First-principles data

Calculations on As on S's site in beta-GaS in P63/mmc with r2SCAN+rVV10 with HSE06 band edges yield an emission width at 300 K (electron capture at charge 0) of 0.32 eV.

With r2SCAN with HSE06 band edges, we obtain for a substitutional N impurity at the O site (N_O) in orthorhombic silver aluminate in Pna21, No. 33 (4a site at (0.12, 0.17, 0.44)) an emission width at 300 K (hole capture at charge -1) of 0.44 eV.

Calculations on Ta on Ho's site in HoTaO4 in C2/c with r2SCAN with HSE06 band edges (remark: further charges may be stable) yield an emission width at 300 K (hole capture at charge +1) of 0.65 eV.

Calculations on a substitutional O impurity at the Br site (O_Br) in rhombohedral Mg2BrCl3 in R-3m, No. 166 with r2SCAN+rVV10 with HSE06 band edges yield an emission width at 300 K (electron capture at charge 0) of 0.63 eV.

With r2SCAN+rVV10 with HSE06 band edges, we obtain for a vacancy on the P sublattice (V_P) in monoclinic Bi2Ca6AsP in P21/c, No. 14 an emission width at 300 K (electron capture at charge +2) of 0.31 eV.

With r2SCAN with HSE06 band edges, we obtain for the H interstitial (H_i) in triclinic Ti2O9P2 in P-1, No. 2 an emission width at 300 K (hole capture at charge 0) of 0.76 eV.

With r2SCAN+rVV10 with HSE06 band edges, we obtain for F on S's site in InS in R3m (site 3a at 0 0 0.29) (remark: further charges may be stable) an emission width at 300 K (hole capture at charge -1) of 0.35 eV.

With r2SCAN with HSE06 band edges, we obtain for a substitutional Fe impurity at the Si site (Fe_Si) in 4H-silicon carbide (Wyckoff site 2b, x = 1/3, y = 2/3, z = 0.25) an emission width at 300 K (electron capture at charge +1) of 0.34 eV.

With r2SCAN+rVV10 with HSE06 band edges, we obtain for a substitutional Cl impurity at the S site (Cl_S) in hexagonal Ni3Cs2S4 in P63/mmc, No. 194 (Wyckoff 4e, x = 0, y = 0, z = 0.15) (remark: further charges may be stable) an emission width at 300 K (electron capture at charge +1) of 0.34 eV.

Calculations on a substitutional F impurity at the O site (F_O) in orthorhombic calcium zirconate in Pnma, No. 62 (Wyckoff 8d, x = 0.2, y = 0.56, z = 0.7) with r2SCAN with HSE06 band edges (remark: further charges may be stable) yield an emission width at 300 K (hole capture at charge 0) of 0.58 eV.

With r2SCAN with HSE06 band edges, we obtain for N on O's site in BaMgO2 in P4/nmm (site 2c at 0.25 0.25 0.66) an emission width at 300 K (hole capture at charge -1) of 0.52 eV.

With r2SCAN with HSE06 band edges, we obtain for Li on Mg's site in SrMgB2O5 in P21/c (remark: further charges may be stable) an emission width at 300 K (electron capture at charge 0) of 0.87 eV.

With r2SCAN+rVV10 with HSE06 band edges, we obtain for a vacancy on the Te sublattice (V_Te) in rhombohedral Zn2TeSe in R3m, No. 160 an emission width at 300 K (hole capture at charge -2) of 0.31 eV.

With HSE06, we obtain for a vacancy on the N sublattice (V_N) in monoclinic Al7InN8 in Cm, No. 8 (Wyck. 4b, frac. coords. 0.03 0.27 0.19) (remark: further charges may be stable) an emission width at 300 K (hole capture at charge 0) of 0.56 eV.

Calculations on a substitutional Ti impurity at the Ta site (Ti_Ta) in tetragonal TaSmNaKO5 in P4/nmm, No. 129 with r2SCAN with HSE06 band edges yield an emission width at 300 K (electron capture at charge 0) of 0.80 eV.

With r2SCAN with HSE06 band edges, we obtain for a vacancy on the O sublattice (V_O) in hexagonal Nb4SrO11 in P6322, No. 182 (Wyckoff 12i, at 0.06 0.44 0.65 in direct coordinates) (remark: further charges may be stable) an emission width at 300 K (hole capture at charge +1) of 0.58 eV.